First-principles data

| compound | space group | case | experiment | functional | remark | result |
|---|---|---|---|---|---|---|
| GaAl<sub>2</sub>P<sub>2</sub>As | #156 | Zn at the Al position (next to 3 As and 1 P), 1 out of 8 | - | DFT-PBE | - | computed widest gap near the Fermi level 1.193 eV; computed gap between filled and empty levels 0.000 eV |
| Mo<sub>4</sub>S<sub>5</sub>Se<sub>3</sub> | #156 | Bi at the S position (site 5 of 5), 1 out of 15 | - | r2SCANh | doubtful: the moment doesn't fit the electron count, so bands are partly filled on this k-mesh | computed widest gap near the Fermi level 0.566 eV; computed gap between filled and empty levels 0.000 eV; net spin moment of the cell 0.778 μB; largest spin moment on one atom 0.122 μB |
| SnWO5 | Pmc21 | Nb substituting for Sn, 1 in 4 | - | DFT-PBEsol | - | computed widest gap near the Fermi level 0.540 eV; computed gap between filled and empty levels 0.000 eV |
| tetragonal rutile SnO<sub>2</sub> | - | - | band gap 3.6 eV (n-type) | PBE0@PBE | - | computed widest gap near the Fermi level 3.557 eV; computed gap between filled and empty levels 3.557 eV |